Task: estimate the r²SCAN result for the (111) surface of NbC (space group Fm-3m) (15.5 Å slab, with a stepped cut in a cell of 6.34 × 6.34 Å at 60°, on one of the slab's two faces, for the Nb atom 1.18 Å below the outermost atom).
Answer: Bader charge 1.59 e and shortest niobium-carbon distance 2.069 Å